{"compound": "HfIr2Zn", "space_group": "Fm-3m", "system": "Al substituting for Zn, 1 in 8", "method": "r²SCAN", "remark": "doubtful", "average DOS within approximately ±0.4 eV of the Fermi level [states/eV per atom]": 0.387}
{"compound": "rhombohedral LiSnAs", "space_group": "R-3m, no. 166", "method": "GGA-PBEsol", "formation energy from the elements [eV/atom]": -0.4}
{"compound": "monoclinic Pd2Au2Ag3(110) surface", "space_group": "C2/m, no. 12", "system": "t_film = 3.7 Å", "method": "r2SCAN+SOC", "remark": "doubtful", "average DOS within approximately ±0.2 eV of the Fermi level [states/eV per atom]": 0.510}
{"compound": "monoclinic Y3Sc7", "space_group": "C2/m, no. 12", "method": "HSE", "theoretical band gap [eV]": 0.0}
{"compound": "cubic YbPt3", "space_group": "Pm-3m, no. 221", "method": "HISS", "average DOS within approximately ±0.2 eV of the Fermi level [states/eV per atom]": 1.143, "average band velocity magnitude at E_F [10⁵ m/s]": 3.186}
{"compound": "GaAl3N2Sb2", "space_group": "Cmm2", "method": "mBEEF", "average DOS within approximately ±0.4 eV of the Fermi level [states/eV per atom]": 0.216}
{"compound": "cubic Mn3CoSe4", "space_group": "P-43m, no. 215", "method": "MACE-MPA-0 (machine-learned potential)", "remark": "not the ground state", "B_0 [GPa]": 13}
{"compound": "orthorhombic Mg2Rh(110) surface", "space_group": "Cmcm, no. 63", "system": "t_film = 12.4 Å", "method": "vdW-DF3-opt1", "remark": "doubtful: it includes the strain energy of another functional's geometry", "specific surface energy [J m-2]": 1.5}
{"compound": "Ba8Sr3CaN4Bi4", "space_group": "I4/mmm", "method": "HSE", "remark": "doubtful: it includes the strain energy of another functional's geometry", "formation energy referenced to the P4/mmm phases of Ba2SrNBi and Ba2CaNBi [meV atom⁻¹]": 0.112}
{"compound": "tetragonal YCu4(001) surface", "space_group": "I4/mmm, no. 139", "system": "t_film = 6.7 Å", "method": "LDA", "average DOS within approximately ±0.2 eV of the Fermi level [states/eV per atom]": 0.426}
{"compound": "orthorhombic LuFeO3", "space_group": "Pnma, no. 62", "method": "GGA-PBEsol", "remark": "doubtful", "formation energy from the elements [eV/atom]": -2.4}
{"compound": "tetragonal BaGa", "space_group": "I4/mmm, no. 139", "system": "tin atom occupying a gallium lattice site, 3.12% Sn doping", "method": "GGA-PBEsol", "remark": "doubtful: the cells may differ in a second way, such as a distortion that only some of them made, so their differences needn't come from the stated change", "average DOS within approximately ±0.4 eV of the Fermi level [states/eV per atom]": 0.709}